Q: What does DFT-HSE06 give for a N interstitial in monoclinic zirconia (remark: the guest may have taken a host atom's site)?
A: The shortest N–Zr bond length, q = -3 is 2.00 Å.

Q: What does DD-RSH-CAM give for a N interstitial in ordered Hf₀.₅Zr₀.₅O₂ [P1̄] (atomically ordered alloy) (remark: the guest may have taken a host atom's site)?
A: The shortest N–Zr bond length, q = -3 is 2.08 Å.